{"formula": "wet-chemical scission of the organosilicate low-k model compound Si(OSiH₃)₂(CH₃)–OSiH₃ at its Si–O bond by two molecules of HF in aqueous medium", "case": "3 extra explicit H2O, [preassociated etchant] = 1 M, direct route, no adduct", "xc": "ωB97M-V/SMD//B3LYP-D4", "remark": "this method missed its lab check; the change with temperature is unreliable", "effective activation Gibbs energy at 80 °C (maximum rise above the lowest preceding minimum, reactants included) [kJ/mol]": 87.5, "log₁₀(k_TST/s⁻¹) per bond (80 °C, [preassociated etchant] = 1 M)": -0.1}
{"formula": "Si-O bond-breaking step for hydridosilsesquioxane (cluster model SiH₃-OSiH₃) reacting with OH⁻ in water", "case": "associative pathway, 3 additional explicit waters, etchant concentration 1 mol/L", "xc": "ωB97M-V/SMD//B3LYP-D4", "remark": "this method missed its lab check; the change with temperature is unreliable; rough, as its top isn't a saddle", "effective activation Gibbs energy at 80 °C (maximum rise above the lowest preceding minimum, reactants included) [kJ/mol]": 46.0, "log10(k_Eyring/s⁻¹) per bond at 80 °C with 1 mol/L etchant": 6.1}
{"formula": "aqueous oxidation of the Ge-H bond of GeH(GeH3)2-H (a cluster model of germanium) by H2O2 with HCl", "case": "1 mol dm⁻³ preassociated etchant, 3 further water molecules treated explicitly, oxidation in one elementary step", "xc": "ωB97M-V/SMD//B3LYP-D4", "remark": "this method missed its lab check; the change with temperature is unreliable; B3LYP-D4 and ωB97M-V disagree, so the saddle may be misplaced; ωB97M-V's barriers for Ge and SiGe are far above those from measured etch rates", "effective activation Gibbs energy at 80 °C (maximum rise above the lowest preceding minimum, reactants included) [kJ/mol]": 135.6, "log₁₀(k_TST/s⁻¹) per bond (80 °C, [preassociated etchant] = 1 M)": -7.2}
{"formula": "HF₂⁻-mediated Ge–O cleavage of Ge(OH)₃-OSi(OH)₃, a cluster model of oxidized SiGe, in aqueous solution", "case": "associative pathway, 3 additional explicit waters, etchant concentration 1 mol/L", "xc": "ωB97M-V/SMD//B3LYP-D4", "remark": "this method missed its lab check; the change with temperature is unreliable", "Gibbs energy of activation at 80 °C taken as the largest increase from the reactants or any preceding minimum on or off the reaction path [kJ/mol]": 31.4, "log10(k_Eyring/s⁻¹) per bond at 80 °C with 1 mol/L etchant": 8.2}
{"formula": "the aqueous cleavage of the In-O bond of InF2(H2O)-OIn(OH)2(H2O) (a cluster model of In2O3) by HF2⁻", "case": "3 further explicit waters, etchant at 1 mol/L, a path on which the metal first binds the new group", "xc": "ωB97M-V/SMD//B3LYP-D4", "remark": "this method missed its lab check; the change with temperature is unreliable; the metal has fewer neighbors than in many solids, so may react far more easily than its film; the metal may hold too few waters; ωB97M-V's barriers on metals are below measured ones; forms with a further bridge, which can be much lower, were left out", "effective activation Gibbs energy at 80 °C (maximum rise above the lowest preceding minimum, reactants included) [kJ/mol]": 52.0, "log10(k_Eyring/s⁻¹) per bond at 80 °C with 1 mol/L etchant": 5.2}
{"formula": "hydrolysis of Si(OSiH₃)₂(OH)-NHSiH₃ (a SiON cluster model) at the Si-N bond by liquid water", "case": "neat H₂O, associative path, 3 added explicit H₂O", "xc": "ωB97M-V/SMD//B3LYP-D4", "remark": "this method missed its lab check; the change with temperature is unreliable; ωB97M-V's Si-N barriers are far below those from measured etch rates", "effective activation Gibbs energy at 80 °C (maximum rise above the lowest preceding minimum, reactants included) [kJ/mol]": 94.5, "log10 of the reaction rate per bond in 1/s from the Eyring equation for pure water at 80 °C": -1.1, "effective activation Gibbs energy at 160 °C (maximum rise above the lowest preceding minimum, reactants included) [kJ/mol]": 111.2, "log10 of the reaction rate per bond in 1/s from the Eyring equation for pure water at 160 °C": -0.5}
{"formula": "aqueous-phase Si-N cleavage by HF + HCl in SiF₃-N(SiH₃)₂ (SiN cluster model)", "case": "associative route in 1 M pre-associated etchant with 3 extra explicit solvent waters", "xc": "ωB97M-V/SMD//B3LYP-D4", "remark": "this method missed its lab check; the change with temperature is unreliable; ωB97M-V's Si-N barriers are far below those from measured etch rates", "effective activation Gibbs energy at 80 °C (maximum rise above the lowest preceding minimum, reactants included) [kJ/mol]": 50.7, "log₁₀(k_TST/s⁻¹) per bond (80 °C, [preassociated etchant] = 1 M)": 5.4}
{"formula": "Si–C scission (cluster: SiF₃-CH₃, model for: low-k OSG, etchant: aq. OH⁻)", "case": "associative pathway, 6 additional explicit waters, etchant concentration 1 mol/L", "xc": "ωB97M-V/SMD//B3LYP-D4", "remark": "this method missed its lab check; the change with temperature is unreliable", "effective activation Gibbs energy at 80 °C (maximum rise above the lowest preceding minimum, reactants included) [kJ/mol]": 139.7, "log10(k_Eyring/s⁻¹) per bond at 80 °C with 1 mol/L etchant": -7.8}
{"formula": "the aqueous cleavage of the Si-C bond of SiF3-CH3 (a cluster model of a low-k organosilicate) by F⁻", "case": "3 further explicit waters, etchant at 1 mol/L, associative path", "xc": "ωB97M-V/SMD//B3LYP-D4", "remark": "this method missed its lab check; the change with temperature is unreliable", "Gibbs energy of activation at 80 °C taken as the largest increase from the reactants or any preceding minimum on or off the reaction path [kJ/mol]": 134.3, "log10(k_Eyring/s⁻¹) per bond at 80 °C with 1 mol/L etchant": -7.0}
{"formula": "H₃O⁺-assisted hydrolysis of Si(CH₃)(NH₂)₂–NHSiH₃ (a cluster mimicking SiCN) at the Si–N bond in water", "case": "associative pathway, 3 additional explicit waters, etchant concentration 1 mol/L", "xc": "ωB97M-V/SMD//B3LYP-D4", "remark": "this method missed its lab check; the change with temperature is unreliable; probably overstates the barrier, as another protonated group would leave first; ωB97M-V's Si-N barriers are far below those from measured etch rates", "Gibbs energy of activation at 80 °C taken as the largest increase from the reactants or any preceding minimum on or off the reaction path [kJ/mol]": 74.6, "log10(k_Eyring/s⁻¹) per bond at 80 °C with 1 mol/L etchant": 1.8, "Gibbs energy of activation at 160 °C taken as the largest increase from the reactants or any preceding minimum on or off the reaction path [kJ/mol]": 77.3, "log10(k_Eyring/s⁻¹) per bond at 160 °C with 1 mol/L etchant": 3.6}
{"formula": "HF₂⁻ attack on SiH₃-OH in aqueous solution with Si–O bond cleavage", "case": "associative pathway, 3 additional explicit waters, etchant concentration 1 mol/L", "xc": "ωB97M-V/SMD//B3LYP-D4", "remark": "this method missed its lab check; the change with temperature is unreliable", "effective activation Gibbs energy at 80 °C (maximum rise above the lowest preceding minimum, reactants included) [kJ/mol]": 67.1, "log10(k_Eyring/s⁻¹) per bond at 80 °C with 1 mol/L etchant": 2.9}
{"formula": "reaction of OH⁻ with GeH(GeH₃)F-H (a germanium cluster model) in water that breaks the Ge–H bond", "case": "associative pathway, 3 additional explicit waters, etchant concentration 1 mol/L", "xc": "ωB97M-V/SMD//B3LYP-D4", "remark": "this method missed its lab check; the change with temperature is unreliable; rough, as its top isn't a saddle; ωB97M-V's barriers for Ge and SiGe are far above those from measured etch rates", "effective activation Gibbs energy at 80 °C (maximum rise above the lowest preceding minimum, reactants included) [kJ/mol]": 105.2, "log10(k_Eyring/s⁻¹) per bond at 80 °C with 1 mol/L etchant": -2.7}
{"formula": "aqueous cleavage of the Si-N bond of Si(NH2)2-NH in the ring Si(NH2)2NH(SiH2NH)2 (a cluster model of silicon nitride) by water", "case": "neat H₂O, associative path, 3 added explicit H₂O", "xc": "ωB97M-V/SMD//B3LYP-D4", "remark": "this method missed its lab check; the change with temperature is unreliable; ωB97M-V's Si-N barriers are far below those from measured etch rates", "effective activation Gibbs energy at 80 °C (maximum rise above the lowest preceding minimum, reactants included) [kJ/mol]": 88.4, "log10 of the reaction rate per bond in 1/s from the Eyring equation for pure water at 80 °C": -0.2, "effective activation Gibbs energy at 160 °C (maximum rise above the lowest preceding minimum, reactants included) [kJ/mol]": 102.5, "log10 of the reaction rate per bond in 1/s from the Eyring equation for pure water at 160 °C": 0.6}
{"formula": "the aqueous cleavage of the Si-Si bond of SiH-Si across the dimer of a nine-atom cage cut from Si(100) and capped with H (a cluster model of silicon) by HF", "case": "3 further explicit waters, etchant at 1 mol/L, direct path with no adduct", "xc": "ωB97M-V/SMD//B3LYP-D4", "remark": "this method missed its lab check; the change with temperature is unreliable; rough, as its top isn't a saddle", "effective activation Gibbs energy at 80 °C (maximum rise above the lowest preceding minimum, reactants included) [kJ/mol]": 104.2, "log10(k_Eyring/s⁻¹) per bond at 80 °C with 1 mol/L etchant": -2.5}
{"formula": "aqueous-phase Si-N cleavage by HF + HCl in Si(NHSiH₃)₃-NH₂ (SiN cluster model)", "case": "associative route in 1 M pre-associated etchant with 3 extra explicit solvent waters", "xc": "ωB97M-V/SMD//B3LYP-D4", "remark": "this method missed its lab check; the change with temperature is unreliable; ωB97M-V's Si-N barriers are far below those from measured etch rates", "effective activation Gibbs energy at 80 °C (maximum rise above the lowest preceding minimum, reactants included) [kJ/mol]": 35.5, "log₁₀(k_TST/s⁻¹) per bond (80 °C, [preassociated etchant] = 1 M)": 7.6}
{"formula": "F⁻-induced Si–H bond scission in the SiGe model cluster Si(GeH₃)₂(SiH₃)–H in water", "case": "associative pathway, 3 additional explicit waters, etchant concentration 1 mol/L", "xc": "ωB97M-V/SMD//B3LYP-D4", "remark": "this method missed its lab check; the change with temperature is unreliable", "effective activation Gibbs energy at 80 °C (maximum rise above the lowest preceding minimum, reactants included) [kJ/mol]": 140.7, "log10(k_Eyring/s⁻¹) per bond at 80 °C with 1 mol/L etchant": -7.9}